DFT results

r2SCAN+rVV10 run on trigonal GST-147 finished: O2 uptake by weight in the first reaction step = 0.7 %
r2SCAN+rVV10 run on mercury gold selenide (HgAu2Se2) (C2/c, no. 15) finished: O2 uptake by weight in the first reaction step = 3.5 %
r2SCAN+rVV10 run on TeS2 (tellurium disulfide) (C2, no. 5) finished: O2 uptake by weight in the first reaction step = 29.2 %
r²SCAN run on lithium copper indium selenide (LiCuIn2Se4) (I-4, no. 82) finished: O2 uptake by weight in the first reaction step = 1.9 %
r²SCAN run on lithium platinum sulfide (Li2PtS3) (C2/m, no. 12) finished: O2 uptake by weight in the first reaction step = 21.0 %
r²SCAN run on silver copper oxide (Ag2Cu7O8) (Cmm2, no. 35), species: O2, start: crystal finished: O2 uptake by weight in the first reaction step = 2.0 %
r²SCAN run on thallium cadmium tin sulfide (Tl2CdSnS4) (Pmma, no. 51) finished: O2 uptake by weight in the first reaction step = 12.5 %
r²SCAN run on Tl2CuPS4 (C2) finished: O2 uptake by weight in the first reaction step = 3.8 %